DFT results

| Crystal | Case | Theory | E_vac − E_VBM [eV] |
|---|---|---|---|
| MnBi₂S₄ | atomically thin sheet | WC | 5.5 |